First-principles data

PET-OMAD-S (machine-learned potential) gives As$_{2}$BiLa$_{3}$ [Immm] a mean atomic volume of 31.2 Å³ per atom.
DFT (PBEsol) gives CdMg$_{2}$Te$_{6}$Zn$_{3}$ [P3m1] a mean atomic volume of 30.7 Å³ per atom.
MACE-MPA-0 (machine-learned potential) predicts that Au$_{3}$Cu$_{5}$ [Cmmm] (biaxially strained by -1.2% in the (001) plane) has a mean atomic volume of 14.3 Å³ per atom.
MS2 gives Cs$_{2}$F$_{6}$NaZn [Fm$\bar{3}$m] (P = 4 GPa) a mean atomic volume of 15.5 Å³ per atom.